Computed values

Si(100)-p(2×2) (clean, buckled dimers), surface Si atom (bonded to 3 Si, and to Cl of the adsorbate; 0.3 Å below the adsorbate-free surface's top heavy atom; one of 2 alike) beside reacted NbCl5 (split into Cl2Nb (on Si) and 3 × Cl (on Si)), at a coverage of 0.85/nm² / HSE06 ΔSCF on r2SCAN+rVV10 geometries (remark: its lab check passed, but had no case like this; other products may be lower) / Si 2p3/2 binding energy (referenced to the vacuum level of the adsorbate-free surface, calibrated to one measured line): 105.11 eV / XPS chemical shift of Si 2p3/2 from the substrate component: 0.82 eV
OH-terminated amorphous SiO2 (4.1 OH nm⁻²), surface Si atom (bonded to H and 3 O; 3.5 Å below the adsorbate-free surface's top heavy atom) beside reacted SiH3(NiPr2) (split into C6H16NSi (on O) and H (on Si)), at a coverage of 0.69/nm² / r2SCAN ΔSCF on r2SCAN+rVV10 geometries (remark: its lab check passed, but had no case like this; one small patch, and a learned potential made the glass; the surface is metastable, as it has a lower form; other products may be lower) / Si 2p3/2 binding energy (referenced to the vacuum level of the adsorbate-free surface, calibrated to one measured line): 108.24 eV / XPS chemical shift of Si 2p3/2 from the substrate component: -0.62 eV / Si 2p3/2 BE shift from the substrate line (initial-state part only): -0.59 eV / final-state contribution to the Si 2p3/2 core-level shift relative to the substrate peak: -0.03 eV